a shorted capacitor of polar (Pca21) Hf0.5Zr0.5O2 (001) between Mo(110) electrodes, 8 cation planes thick, ordered alloy, bcc Mo strained to fit the film, single domain, polarization counted from cubic fluorite, with Si in place of all the outermost cations at its top interface, polarized toward the top interface, at the interface that the polarization points toward by r²SCAN+rVV10 (remark: not checked against measurements; an interface reacted; the film reconstructed here) -> areal number density of film O to electrode Mo contacts 17.7 per nm², d$_{min}$(O_film–Mo_electrode) 1.99 Å, mean separation of film O and electrode Mo atoms in contact across the interface 2.17 Å, areal number density of film Si to electrode Mo contacts 16.4 per nm², d$_{min}$(Si_film–Mo_electrode) 2.39 Å, mean separation of film Si and electrode Mo atoms in contact across the interface 2.77 Å